Computed values

## Ce<sub>2</sub>AlGe<sub>6</sub> in #12, (001) face
RPBE results
NH<sub>3</sub> adsorption energy (RPBE): -0.07 eV